{"compound": "antipolar o-ZrO2 (Pbca) with 3.12% Be cation substitution compensated by 1.56% vacancies on the O sublattice", "system": "clamped to the polar phase's (001) plane at 0% biaxial strain, in its own lowest orientation, one quasi-random Zr31BeO63 cell", "method": "r2SCAN+rVV10", "ECN(Be)": 3.0, "average first-shell bond length of Be [Å]": 1.566, "ECN(Zr)": 6.7, "average first-shell bond length of Zr [Å]": 2.144, "ECN(O)": 3.3, "average first-shell bond length of O [Å]": 2.114}
{"compound": "hexagonal La2O3", "space_group": "P-3m1", "system": "complex formed by interstitial hydrogen and substitutional germanium on the lanthanum site, charge +1, spin 1/2, about Cs symmetry, nucleus: La with 7 O at 2.33 to 2.75 Å and 1 H at 2.88 Å, 4.03 Å from the atom with the most spin, mean of 2 alike", "method": "DD-PBE0 on HSE06 geometries", "remark": "this charge is never the stable one", "net unpaired spin inside the atomic Voronoi polyhedron [electrons]": 0.005}
{"compound": "TiRu", "space_group": "Pm-3m", "system": "vacancy-mediated migration of gold, on Ti's site, paired with a vacancy of Ti", "method": "DFT-r2SCAN", "gold Bader net charge in the minimum-energy state [e]": -0.83, "m_Au, lowest-energy state [Bohr magnetons]": 0, "defect relaxation volume in the ground state [Å³]": -3.7, "minimum Au-Ru distance in the ground state [Å]": 2.75, "minimum Au-Ti distance in the ground state [Å]": 2.96}
{"compound": "NiSi", "space_group": "Pnma", "system": "dissolved Ir, rich limits set by the pure elements or spontaneous vacancies, ignoring other compounds", "method": "optB86b-vdW on r2SCAN geometries", "remark": "not checked against measurements", "equilibrium E_a for interstitial diffusion from the ground-state site, Ni-rich [eV]": 3.73, "equilibrium E_a for interstitial diffusion from the ground-state site, Si-rich [eV]": 4.71}
{"compound": "SiO2 on the (0001) and (000-1) surfaces of 4H-SiC", "system": "Si atom (bonded to 3 C at 1.86 to 1.88 Å and 1 Si at 2.18 Å; bonded to the added Si; 1.4 Å into the 4H-SiC from the interface at the C face (000-1) of 4H-SiC) at Si on C's site (charge 0; 0.4 Å into the 4H-SiC from the interface at the C face (000-1) of 4H-SiC) in a stack", "method": "HSE06 ΔSCF", "remark": "atoms' shifts narrowly missed their lab check; one small model of the interface; the frozen core made Si's shifts 12% too large in test molecules", "Si 2p binding energy shift with respect to the average in the interior of defect-free 4H-SiC [eV]": -0.56}
{"compound": "C", "space_group": "Fd-3m", "system": "substitutional gold atom, net spin 2 μB at charge +1 and 3 μB at charge 0", "method": "DFT-r2SCAN", "remark": "the spin is unsure", "configuration-coordinate difference ΔQ between the q = +1 and q = 0 equilibrium geometries [amu^½ Å]": 1.04, "max. atomic displacement, +1/0 [Å]": 0.08}
{"compound": "a-SiO2 with 1.4 free OH/nm²", "system": "one impact of a neutral 25 eV Kr atom, incident along the normal, on a line that passes 0.34 Å from O 0.6 Å below the top and 1.46 Å from Si 1.2 Å below the top, slab at 0 K", "method": "r2SCAN molecular dynamics", "remark": "not checked against measurements; a longer run might end differently; one trajectory, not a mean; a learned potential made the glass", "relaxed depth of the Kr that stays, relative to the highest host atom, positive downward [Å]": 0.6, "distance from the Kr that stays to the nearest H atom (after relaxing) [Å]": 3.11, "N_broken, slab bonds still broken between remaining atoms after relaxing": 0.00, "N_new, new bonds in the slab between remaining atoms after relaxing": 0.00}
{"compound": "polar orthorhombic Hf0.5Zr0.5O2 (space group Pca2₁)", "system": "clamped to the polar phase's (101) plane at -3% biaxial strain, in its own lowest orientation, one quasi-random Hf16Zr16O64 cell", "method": "DFT-r2SCAN", "remark": "not checked against measurements", "theoretical band gap [eV]": 4.62}
{"compound": "AlN", "space_group": "P6_3mc", "system": "periodically ordered alloy containing 1 B_Al per 2 Al lattice sites, wurtzite structure, neutral AlBN2 cell of symmetry Cm, B fills whole (0001) planes, in shear on (10-10) along [-12-10], other stresses relaxed", "method": "HSE06 on r2SCAN geometries", "remark": "not checked against measurements; the cell distorts with no load, and only one orientation of that was followed; B has broken a bond, so the cell is no longer wurtzite; earlier instabilities weren't tested", "ideal shear strength (estimated at the r2SCAN peak strain) [GPa]": 7.32}
{"compound": "zinc-blende ZnS", "space_group": "F-43m", "system": "Ag on Zn's site next to interstitial H, in its lowest form at each charge", "method": "DFT-HSE06", "remark": "not checked against measurements", "formation enthalpy change ΔH_f of the defect (q = +1, E_F = E_VBM) at -1.5% hydrostatic volumetric strain [meV]": 126, "formation enthalpy change ΔH_f of the defect (q = +1, E_F = E_VBM) at +1.5% hydrostatic volumetric strain [meV]": -124, "E_f(ε) − E_f(0) for charge state q = +1 with E_F at the VBM, biaxial strain ε = -2% in the (001) plane, most favorable orientation [meV]": 141, "E_f(ε) − E_f(0) for charge state q = +1 with E_F at the VBM, biaxial strain ε = +2% in the (001) plane, most favorable orientation [meV]": -106, "E_form(ε = -1%) − E_form(ε = 0), uniaxial σ ∥ [110], q = +1, E_F = E_V, lowest-energy orientation [meV]": 46, "E_form(ε = +1%) − E_form(ε = 0), uniaxial σ ∥ [110], q = +1, E_F = E_V, lowest-energy orientation [meV]": -39}
{"compound": "BN", "system": "recoiling N atom, hexagonal BN structure, bonded to 3 B, 192-atom cell at 0 K, at r2SCAN+rVV10's lattice, kicked along [1 -0.27 -0.73 -0.74], 64° from pointing at a bonded neighbour, on a line that passes 0.7 Å from the B atom 4.0 Å ahead, one trajectory after a recoil of 29.7 eV", "method": "HSE06 on r2SCAN geometries", "remark": "not checked against measurements", "stored energy of the relaxed damage [eV]": 9.42}
{"compound": "InP", "system": "substitutional manganese on the indium site, charge -1, spin 5/2, about Td symmetry, nucleus: In with 4 P at 2.54 to 2.57 Å, 4.14 Å from the atom with the most spin, mean of 12 alike", "method": "r2SCAN on HSE06 geometries", "net unpaired spin inside the atomic Voronoi polyhedron [electrons]": 0.013}
{"compound": "wurtzite GaN", "space_group": "P63mc", "system": "B on Ga's site next to Sc on Ga's site, charge +1, spin 1/2, about Cs symmetry, nucleus: Ga with 4 N at 1.92 to 1.96 Å, 1.96 Å from the atom with the most spin", "method": "DFT-HSE06", "remark": "the isotropic part lacks core polarization", "isotropic hyperfine parameter a(⁶⁹Ga) [MHz]": -91.7, "axial hyperfine coupling constant b of ⁶⁹Ga (with A∥ = a + 2b) [MHz]": 2.96}
{"compound": "protonolysis reaction NbCl5(g) + CH3SH(g) → Nb(CH3S)Cl4(g) + HCl(g)", "method": "PW6B95-D3(BJ)//ωB97X-D3(BJ)", "remark": "the same calculation in ωB97M-V missed its lab check on activation energies", "activation enthalpy at 298 K relative to the separated reactants on the singlet surface [kJ mol⁻¹]": 9.4}
{"compound": "bare W(110)", "system": "ordered monolayer of the thiol C11H25NS (R-SH → RS* + ½ H2, R = 11-aminoundecyl), 4.04 molecules per nm², 2 per cell", "method": "optB88-vdW on rev-vdW-DF2 geometries", "remark": "this kind of calculation missed its lab check; such changes were mostly too negative; noisy by about 0.05 eV", "work function shift ΔΦ on coating [eV]": -2.49}
{"compound": "O2 on pristine WC(0001) with an outermost W layer", "system": "coverage 1.14 per nm², intact", "method": "r2SCAN+rVV10", "remark": "this method missed its lab check; at best metastable, as a reacted form is lower in r2SCAN+rVV10", "adsorption energy E_ads (negative = exothermic) [eV]": -0.88}